DFT results

At the hybrid DFT (HSE06) level, a nearest-neighbor V_B–V_N pair in zinc-blende boron nitride (charge +1, spin 1/2, about Cs symmetry, nucleus: B with 4 N at 1.52 to 1.59 Å, 1.52 Å from the atom with the most spin) (remark: in a test radical the isotropic part was over 25% off the all-electron value) shows an a_iso(¹¹B) of -18.4 MHz and a dipolar hyperfine coupling T of ¹¹B (A∥ = a_iso + 2T) of 2.58 MHz.